DFT results

| compound | symmetry | case | functional | remark | orbital contribution to the transverse MR ratio (3-axis avg., B·λ = 100 T·nm) [%] | orbital contribution to the transverse MR ratio (3-axis avg., B·λ = 1000 T·nm) [%] | orbital Δρ_∥/ρ_0 averaged over three axes at Bℓ = 100 T·nm [%] | orbital Δρ_∥/ρ_0 averaged over three axes at Bℓ = 1000 T·nm [%] |
|---|---|---|---|---|---|---|---|---|
| Pt2B | P6_3/mmc | r2SCAN-optimized geometry | HSE06 + Boltzmann transport with a constant mean free path | not checked against measurements; the lattice has imaginary phonons at 295 K in one or more functionals | 0.79 | 26 | 0.28 | 7.5 |
| LiRh2Si2 | P4/mbm | r2SCAN-optimized geometry | r²SCAN + Boltzmann transport with a constant mean free path | not checked against measurements | 1.9 | 40 | 0.95 | 19 |
| IrIn2 | Fddd | r2SCAN structure, axes a < b < c | r²SCAN with spin–orbit coupling + Boltzmann transport with a constant mean free path | not checked against measurements | 2.9 | 77 | 1.5 | 30 |
| ScCd7 | Cmcm | r2SCAN-relaxed structure, a < c < b | PBEsol + Boltzmann transport with a constant mean free path | not checked against measurements | 4.4 | 86 | 2.4 | 36 |
| Ta3B4 | Immm | r2SCAN structure, axes a < b < c | PBEsol + Boltzmann transport with a constant mean free path | not checked against measurements | 1.7 | 40 | 0.95 | 18 |
| KNi2In9 | P6/mmm | r2SCAN-optimized geometry | LAK + Boltzmann transport with a constant mean free path | not checked against measurements | 3.2 | 72 | 1.4 | 23 |
| ζ-Fe2N-type vanadium hemicarbide | - | r2SCAN-relaxed structure, a < c < b | r²SCAN + Boltzmann transport with a constant mean free path | not checked against measurements | 1.9 | 61 | 0.99 | 27 |
| YMgPd | P-62m | r2SCAN-optimized geometry | LAK + Boltzmann transport with a constant mean free path | not checked against measurements | 3.5 | 62 | 2.1 | 30 |
| Ta6S | P-1 | r2SCAN-relaxed structure, a < c < b | LAK + Boltzmann transport with a constant mean free path | not checked against measurements | 4.2 | 110 | 2.4 | 43 |
| 1T-Nb2CS2 | - | r2SCAN-optimized geometry | r²SCAN + Boltzmann transport with a constant mean free path | not checked against measurements; without dispersion, so weakly bound layers or chains may lie too far apart | 1.6 | 55 | 1.1 | 18 |
| CaSn3 | Pm-3m | r2SCAN structure | r²SCAN with spin–orbit coupling + Boltzmann transport with a constant mean free path | not checked against measurements; the lattice has imaginary phonons at 295 K in one or more functionals | 6.9 | 130 | 2.1 | 24 |
| Ca3Pb | Pm-3m | r2SCAN-optimized geometry | r²SCAN with spin–orbit coupling + Boltzmann transport with a constant mean free path | not checked against measurements; its Fermi surface is small, so slight doping could change this greatly; it has a gap, or nearly one, in some functional, so may be no metal; the lattice has imaginary phonons at 295 K in one or more functionals | 4.0 | 150 | 1.5 | 9.3 |
| L12 YPt3 | Pm-3m | r2SCAN-optimized geometry | r²SCAN + Boltzmann transport with a constant mean free path | not checked against measurements | 0.88 | 25 | 0.56 | 25 |
| CsCl-type CaPd | Pm-3m | r2SCAN structure | HSE06 + Boltzmann transport with a constant mean free path | not checked against measurements | 0.94 | 35 | 0.045 | 0.61 |
| Ca2InN | Cmcm | r2SCAN-relaxed structure, a < c < b | LAK + Boltzmann transport with a constant mean free path | not checked against measurements | 1.7 | 66 | 0.41 | 13 |
| MoB-type tungsten monoboride | - | r2SCAN-optimized geometry | PBEsol + Boltzmann transport with a constant mean free path | not checked against measurements | 1.3 | 38 | 0.65 | 19 |